Calculated properties

When Bi2Au3 [P-3m1] is calculated with PW91, the density of states within about 0.2 eV of the Fermi energy is 0.480 states/eV per atom.
When ZnSn2CaO4 [P4mm] is calculated with AM05, the calculated energy band gap is 1.55 eV.
When ordered W0.5Mo0.5N [P-3m1] ((0001)-plane biaxial strain: +2.4%) is calculated with r2SCAN, the density of states within about 0.2 eV of the Fermi energy is 0.437 states/eV per atom and the mean Fermi velocity ⟨v_F⟩ is 7.173 10⁵ m/s.
We ran PBE on LuScO3 [P3m1] ((0001)-plane biaxial strain: +0.8%) and found that its cell volume per atom is 12.3 Å3/atom.
When yttrium nickel borocarbide [I4/mmm] is calculated with PBEsol, the density of states within about 0.2 eV of the Fermi energy is 0.495 states/eV per atom.
We ran HSE06@PBE on Cs5AgTe3 [P-62m] and found that its calculated energy band gap is 1.75 eV.
We ran PBE on TlInCo4 [P-6m2] (under 4 GPa) and found that its density of states within about 0.2 eV of the Fermi energy is 1.723 states/eV per atom, its electron spin polarization in an energy window around E_F is -67.49 % and its highest spin moment of any atom is 1.424 Bohr magnetons.
We ran LDA (VWN)+SOC on beta-Pd3Mg [Pm-3m] (remark: doubtful) and found that its mean Fermi velocity ⟨v_F⟩ is 3.399 10⁵ m/s.
We ran MACE-MPA-0 (machine-learned potential) on AuSbTe2 [R-3m] and found that its second-order elastic constant C11 is 65.11 GPa, its second-order elastic constant C12 is 46.06 GPa, its second-order elastic constant C13 is 40.97 GPa, its second-order elastic constant C33 is 76.61 GPa and its second-order elastic constant C44 is 4.72 GPa.
We ran LDA on ordered Ge0.6Si0.4 [R3m] and found that its conduction-band effective mass is 0.05 m0.
We ran LDA on ordered GaP0.75As0.25 [I-42m] and found that its second-order elastic constant C13 is 60.47 GPa, its second-order elastic constant C33 is 135.9 GPa, its second-order elastic constant C44 is 67.97 GPa, its Poisson's ratio ν_H in the Hill approximation is 0.241, its hardness (Vickers, empirical estimate) is 8.113 GPa and its isotropic aggregate V_P is 5.868 km s⁻¹.
We ran r2SCAN on ordered Sn0.5Ge0.5Se0.125Te0.875 [Cm] ((100)-plane biaxial strain: -2.25%) and found that its energy relative to the unstrained structure is 6.317 meV atom⁻¹ and its mean in-plane stress σ_∥ (positive = tensile) is -1.466 GPa.